Simulation summary

When adsorbed Ta(N(CH₃)₂) fragment on the Si-terminated (10-12) facet of TaSi₂ is calculated with rev-vdW-DF2, the minimum adsorbate–surface Ta–Si distance is 2.57 angstrom, the minimum Ta-Ta bond length between adsorbate and surface is 3.16 angstrom, the r(Ta–N) within the adsorbate is 1.99 angstrom and the maximum C-N bond length within the adsorbate is 1.46 angstrom.